DFT results

crystal & space group & case & functional & remark & magnetic moment [μB per atom] & observed \\
\hline
Ruddlesden–Popper SRO327 & I4/mmm & - & DFT-PBEsol & - & 0.28 & - \\
bcc Fe & Im-3m & - & DFT (r2SCAN) & - & 2.67 & saturation moment per atom 2.22 μB (bulk) \\
RbNi3Al8O17 & R3m & - & PBE+U & - & 0.10 & - \\
Fe4CoPtNi4 & Pm & +3% biaxial strain in the (001) plane & DFT-PBE & - & 1.56 & - \\
orthorhombic strontium manganese oxide Sr2Mn2O5 & Pbam & - & DFT-PBEsol & not the ground state & 0.89 & - \\
monoclinic vanadium tantalum niobium oxide VTaNbO6 & C2/m & - & DFT-PBEsol & - & 0.27 & - \\
hexagonal erbium disilicide & P6/mmm & - & r²SCAN+D4 & - & 0.92 & - \\
tetragonal titanium niobium oxide TiNbO4 & I-4m2 & - & DFT (LDA) & - & 0.09 & - \\